rhombohedral Ag2YInI6 (space group R3, rhombohedral) / r2SCAN+rVV10+SOC / formation energy from the elements -1.04 eV/atom
tetragonal Rb2SBr4 (space group I4/mmm, tetragonal) / LDA (VWN) / calculated minimum direct band gap 1.860 eV
monoclinic ZrIr2SSe5 (space group Cm, monoclinic) / r2SCAN+rVV10 / lowest optical-branch frequency at the BZ center (negative for an imaginary mode) 72.00 cm⁻¹
tetragonal Na2CdTiO4 (space group I-4, tetragonal) / HSE06+BSE / binding energy of the first direct exciton 0.743 eV / lowest bright exciton energy 4.126 eV / 589 nm refractive index with excitonic contributions included 1.942
hexagonal HfZrSi (space group P6_3/mmc, hexagonal) / PET-OMat-S (machine-learned potential) / modulus of rigidity (Hill average) 56.61 GPa / modulus of elasticity (Hill average) 147.6 GPa / C11 196.0 GPa / C12 111.2 GPa / C13 76.98 GPa / C33 209.4 GPa
orthorhombic ordered Cd0.5Hg0.5Se0.25Te0.75 (space group Pmm2, orthorhombic) / DFT-HSE06 / cell length a 4.581 Å / cell parameter along the b axis 9.153 Å / lattice parameter c 6.436 Å / crystallographic density D_x 6.694 g cm⁻³ / average nearest-neighbor distance 2.763 Å / avg. distance from Cd to its 4 NNs 2.798 Å
tetragonal NaLi2BrI2 (space group I4/mmm, tetragonal), at 2 GPa / r2SCAN+D3(BJ) / calculated E_gap 5.19 eV
rhombohedral CsInS2 (space group R-3m, rhombohedral) / DFT-PBEsol (remark: without LO-TO splitting) / highest-frequency Γ mode without LO–TO splitting 277 cm⁻¹
RbTlSb2S4 (space group C2) / DFT-HSE06 (remark: doubtful: it relaxed to a cell whose proportions differ from the given one's by over 8%; without LO-TO splitting) / highest-frequency Γ mode without LO–TO splitting 348 cm⁻¹
MgRhZn (space group Amm2) / v2-sregTM / calculated E_gap 0.00 eV
orthorhombic Y2NiCu (space group Amm2, orthorhombic) / DFT-PBEsol / K_0 79 GPa
Ag2InBS4 (space group I-4) / DFT-HSE06 / calculated minimum direct band gap 2.387 eV
Mg2NbPb (space group C2/m) / HISS / calculated E_gap 0.00 eV
α-AgGaO2, +6.75% shear strain between [1-100] and [11-20] / DFT-PBEsol / energy relative to the unstrained structure 13.21 meV atom⁻¹ / stress in shear 5.231 GPa
trigonal Y2S2Te (space group P-3m1, trigonal) / r2SCAN-L / volume 26.3 Å³ per atom
Y2IrPdC (space group P4/mmm) / DFT-r2SCAN / c-axis resistivity–mean free path product 8.457 10⁻¹⁶ Ω m²